Calculated properties

Compound & Case & Functional & Remark & Result \\
\hline
Cl:Si(001)-2×1 & band of the Ge-Cl stretch of Cl bonded to Ge (one mode per cell) at the reacting site before the step H(g) + Cl* → HCl(g) (at a surface Ge atom next to Ge), 2.4 nm² cell & DFT (PBEsol) & - & mean length of the stretching bonds 2.162 Å \\
α-cristobalite SiO2(101) with 4.9 single silanols per nm² & band of the symmetric C-H stretch of CH3 bonded to O (3 modes per cell) at the reacting site after the step O-H* + Hf(OMe)4 → O-Hf(OMe)3* + MeOH, 1.6 nm² cell & r²SCAN+rVV10 & the product may have lower forms & mean length of the stretching bonds 1.095 Å; Cartesian force constant between the bond's two atoms (along the bond) 29.1 eV/Å² \\
amorphous Si3N4 with 4.3 F and 4.3 NH per nm² & band of the N-H stretch of hydrogen-bonded NH bonded to two Si (one mode per cell), 1.2 nm² cell & rev-vdW-DF2 & one small patch, and a learned potential made the glass & mean length of the stretching bonds 1.025 Å \\
AlN(101̄0) slab with a single H adsorbed on every top-layer N and a single NH₂ on every top-layer Al & band of the N-C stretch of CH2 bonded to C and N (mixed with the N-C stretch of CH3 bonded to N; skeletal bend at Hf bonded to five N; one mode per cell) at the reacting site after the step N-H* + Hf(NEtMe)4 → N-Hf(NEtMe)3* + HNEtMe, 0.9 nm² cell & rev-vdW-DF2 & the product may have lower forms & mean length of the stretching bonds 1.456 Å \\